Ga2Ge2O7 (C2/c, No. 15)
functional: GGA-PBEsol
heat of formation: -1.82 eV per atom

scandium aluminate (ScAlO3) (P21/m, No. 11)
functional: GGA-PBEsol
heat of formation: -3.33 eV per atom

Pb2NaK2Cl8 (P-1, No. 2)
functional: MS1
remark: doubtful: it includes the strain energy of another functional's geometry
heat of formation: -1.43 eV per atom

Ta6Ti3ZrSi8 (P1, No. 1)
functional: HSE
heat of formation: -0.79 eV per atom

ScFe2SiC (Cmcm)
functional: BLYP
remark: doubtful: it includes the strain energy of another functional's geometry
heat of formation: -0.46 eV per atom

NaAg3ZrSeS3 (R3m)
functional: r²SCAN
heat of formation: -0.89 eV per atom

Zn3Au2Nb (P4/mmm, No. 123)
functional: SOGGA
remark: doubtful: it includes the strain energy of another functional's geometry
heat of formation: -0.16 eV per atom

ScCa2SbO6 (Fm-3m, No. 225)
functional: HSE
heat of formation: -2.71 eV per atom

Co2VHfSi2 (Pmn21, No. 31)
functional: GGA-PBEsol
heat of formation: -0.77 eV per atom

Zn3Al3Y4 (Amm2, No. 38)
functional: GGA-PBEsol
heat of formation: -0.43 eV per atom

LaLuW2O8 (C2)
functional: GGA-PBEsol
heat of formation: -2.73 eV per atom

Pt4Ag4Mn (Cm, No. 8)
functional: PET-OMat-S (machine-learned potential)
heat of formation: -0.06 eV per atom

Zn2RuHf3 (P4/mmm, No. 123)
functional: HSE
remark: doubtful: it includes the strain energy of another functional's geometry
heat of formation: -0.44 eV per atom

TaHfVC3 (I4mm, No. 107)
functional: r2SCAN+rVV10
heat of formation: -0.75 eV per atom

Li2H6PtO6 (P-3, No. 147)
functional: LDA
remark: doubtful: it includes the strain energy of another functional's geometry
heat of formation: -1.44 eV per atom

AgCu3Rh3 (Cmcm, No. 63)
functional: MACE-MPA-0 (machine-learned potential)
heat of formation: 0.10 eV per atom